Calculations on the MgTlO₆I (112̄0) surface in No. 149 (5.2 Å thick layer) with HSE06 hybrid DFT yield a calculated band gap of 3.2 eV. With HSE12, we obtain for the NbW₈ (100) surface in No. 139 (14.3 Å thick layer) a calculated band gap of 0.0 eV.